Compound; Symmetry; Theory; Result; measured
KSrMg₂SnSi; P4/nmm; r²SCAN+rVV10; "volumetric mass density 3.11 g/cm3; decomposition energy (negative if stable) 41 meV/atom; crystal binding energy relative to isolated atoms 2.84 eV/atom; D(EF) 0.21 per eV per atom"; -
RuSi2; Cmce; r2SCAN; "volumetric mass density 6.25 g/cm3; decomposition energy (negative if stable) -46 meV/atom; crystal binding energy relative to isolated atoms 5.77 eV/atom"; -
barium magnesium arsenide BaMg₂As₂; I4/mmm; r2SCAN; "volumetric mass density 4.32 g/cm3; decomposition energy (negative if stable) 33 meV/atom; crystal binding energy relative to isolated atoms 3.36 eV/atom"; -
α-SrGeO₃; -; r2SCAN; "volumetric mass density 4.33 g/cm3; decomposition energy (negative if stable) -35 meV/atom; crystal binding energy relative to isolated atoms 5.36 eV/atom"; SrGeO3 (triclinic, P-1): density 4.47 g/cm³ (direct density measurement)
intermetallic Li₂PtAl; F-43m; r2SCAN; "volumetric mass density 7.21 g/cm3; decomposition energy (negative if stable) -17 meV/atom; crystal binding energy relative to isolated atoms 3.83 eV/atom; D(EF) 0.33 per eV per atom"; -
cadmium zinc aluminum sulfide Cd₃Zn₆Al₂S₁₁; P31m; r²SCAN+rVV10; "volumetric mass density 4.09 g/cm3; decomposition energy (negative if stable) 10 meV/atom; crystal binding energy relative to isolated atoms 3.48 eV/atom"; -
Al2B7C8N3; Amm2; r2SCAN; "volumetric mass density 2.06 g/cm3; crystal binding energy relative to isolated atoms 6.61 eV/atom"; -
thallium lutetium indium selenide Tl₃LuIn₂Se₆; C2/m; r2SCAN; "volumetric mass density 7.46 g/cm3; decomposition energy (negative if stable) 40 meV/atom; crystal binding energy relative to isolated atoms 3.47 eV/atom"; -
NaScSnO4; P21/c; r2SCAN; "volumetric mass density 5.00 g/cm3; decomposition energy (negative if stable) 12 meV/atom; crystal binding energy relative to isolated atoms 5.41 eV/atom"; -
lithium indium gallium telluride Li₂InGaTe₄; I-4; r²SCAN+rVV10; "volumetric mass density 4.74 g/cm3; decomposition energy (negative if stable) 1 meV/atom; crystal binding energy relative to isolated atoms 3.10 eV/atom"; -
Li₂ZnGeSe₂S₂; Pmn2₁; r²SCAN+rVV10; "volumetric mass density 3.64 g/cm3; decomposition energy (negative if stable) 2 meV/atom; crystal binding energy relative to isolated atoms 3.53 eV/atom"; -
gold vanadium oxide AuVO₄; C2/c; r2SCAN; "volumetric mass density 5.61 g/cm3; decomposition energy (negative if stable) 27 meV/atom; crystal binding energy relative to isolated atoms 4.72 eV/atom"; -
intermetallic Zr₄MnBi₂; I4/mcm; r2SCAN; "volumetric mass density 8.32 g/cm3; decomposition energy (negative if stable) -31 meV/atom; crystal binding energy relative to isolated atoms 4.77 eV/atom; D(EF) 0.41 per eV per atom"; -
ordered Hf₀.₅Ti₀.₅O₂; C2/m; r2SCAN; "volumetric mass density 6.29 g/cm3; decomposition energy (negative if stable) 51 meV/atom; crystal binding energy relative to isolated atoms 7.25 eV/atom"; Hf0.5Ti0.5O2 (Pbcn): density 7.21 g/cm³
intermetallic Ti₅AlPb₂; P4/mmm; r2SCAN; "volumetric mass density 7.42 g/cm3; decomposition energy (negative if stable) 164 meV/atom; crystal binding energy relative to isolated atoms 4.16 eV/atom; D(EF) 0.82 per eV per atom"; -
Pt7IrO15F; P32; B3LYP; "volumetric mass density 12.27 g/cm3; decomposition energy (negative if stable) 126 meV/atom"; -
intermetallic Ta₂RuAu; P4/mmm; r2SCAN; "volumetric mass density 16.49 g/cm3; decomposition energy (negative if stable) 124 meV/atom; crystal binding energy relative to isolated atoms 6.57 eV/atom; D(EF) 0.95 per eV per atom"; -
LiNd₃CuHf(SO₄)₄(TeO₃)₄; P1; r²SCAN+U; "volumetric mass density 4.74 g/cm3; decomposition energy (negative if stable) 30 meV/atom"; -
MnAs₂O₄; C2; r²SCAN+U; "volumetric mass density 4.10 g/cm3; decomposition energy (negative if stable) -31 meV/atom"; -
lead zinc aluminum oxide PbZn₇Al₁₆O₃₂; P-43m; r2SCAN; "volumetric mass density 4.91 g/cm3; crystal binding energy relative to isolated atoms 5.71 eV/atom"; -
RhPdAl2; R-3m; r2SCAN; "volumetric mass density 7.96 g/cm3; crystal binding energy relative to isolated atoms 5.17 eV/atom; D(EF) 0.488 per eV per atom"; -
Be3Ga2Si6O18; P6/mcc; PBEsol; "volumetric mass density 2.95 g/cm3; decomposition energy (negative if stable) 6 meV/atom"; -
thallium indium fluoride TlInF₄; Pbcm; r2SCAN; "volumetric mass density 6.40 g/cm3; decomposition energy (negative if stable) 8 meV/atom; crystal binding energy relative to isolated atoms 3.88 eV/atom"; -
cobalt aluminum silicide Co₂AlSi₃; Pn-3m; r2SCAN; "volumetric mass density 4.88 g/cm3; decomposition energy (negative if stable) 40 meV/atom; crystal binding energy relative to isolated atoms 4.87 eV/atom; D(EF) 0.37 per eV per atom"; -